First-principles data

formula; case; method; remark; bond distance R(O–H) [Å]; bond distance R(O–B) [Å]; bond distance R(O–Hf) [Å]; z coordinate relative to the highest non-hydrogen atom of the slab without adsorbate [Å]
α-cristobalite SiO2(101) with 4.9 Q³ silanols/nm²; "O atom (in BCl3HHfO2; bonded to H, B and Hf) of the adsorbed product of the step B-O-H* + HfCl4 → B-O-HfCl3* + HCl (earlier: BCl3 binds at O-H and loses Cl as HCl, then H2O replaces the grafted group's Cl with OH, releasing HCl (twice)), surface coverage 0.61 nm⁻²"; r2SCAN+rVV10; the product may have lower forms; 0.96; 1.41; 2.33; 1.5